Calculated properties

[rev-vdW-DF2] HfZrS4 (P-3m1), 2 + 2 superlattice: lattice thermal conductivity at 300 K, averaged over x, y and z = 8.920 W m⁻¹ K⁻¹, lattice thermal conductivity κ_⊥ (normal to c) at 300 K = 12.72 W m⁻¹ K⁻¹, κ_L along the c axis at 300 K = 1.310 W m⁻¹ K⁻¹, Tr(κ_L)/3 at 300 K with zero isotopic mass variance = 9.052 W m⁻¹ K⁻¹
[B3LYP+SOC] IrN2 (P2_1/c), +1.5% [100] uniaxial strain (remark: without LO-TO splitting): highest Γ-point phonon frequency = 888 cm-1
[GGA-PBEsol] Sr4SnTe5 (R-3m): electron effective mass m* = 0.25 mₑ
[GW (G0W0@r²SCAN)] PdZnF6 (R-3): calculated energy band gap = 4.5 eV
[SevenNet-0+D3(BJ) (machine-learned potential)] OsRuFe2P8 (C2/m), -1% [001] uniaxial strain: cell volume per atom = 13 Å³/atom
[PET-OMat-S (machine-learned potential)] YScPdZn (Amm2): minimum optical phonon frequency ω_min at the Γ point (imaginary modes negative) = 95.19 cm-1
[r²SCAN] AlIn3N4 (P-43m): calculated energy band gap = 0.9 eV
[r²SCAN] BaCaTiSnO6 (F-43m) (remark: doubtful: the cell and its end members may not have kept one structure): ΔE_mix vs. Fm-3m Ba2TiSnO6 and Fm-3m Ca2TiSnO6 = 14.59 meV atom⁻¹
[optB88-vdW] CsKGaInCl6 (R3): ΔE_f = -1.7 eV/atom
[r²SCAN+SOC] ScTi2InC (P4/mmm): ΔE_f = -0.7 eV/atom
[revTPSS] BaZrSe2 (P6_3/mmc): density of states N(E) averaged over approximately E_F ± 0.2 eV = 0.747 states/eV per atom
[DFT-LDA] TaWCu2 (Pm): ΔE_f = 0.2 eV/atom
[HSE] full-Heusler MnFe2Si, -1.5% [001] uniaxial strain: density of states N(E) averaged over approximately E_F ± 0.2 eV = 0.390 states/eV per atom, spin polarization around the Fermi energy = -40.58 %, highest spin moment of any atom = 3.984 Bohr magnetons
[GGA-PBEsol] BeCu2BrCl3 (Cm), -2.4% biaxial strain in the (010) plane, other dimensions held (remark: without LO-TO splitting): highest Γ-point phonon frequency = 561 cm-1
[HSE] Zr4NiGe (I422): density of states N(E) averaged over approximately E_F ± 0.2 eV = 0.849 states/eV per atom
[GGA-PBEsol] FeAl (Imma), biaxial ε_∥ = +1%, (001) plane (remark: without LO-TO splitting): highest Γ-point phonon frequency = 383 cm-1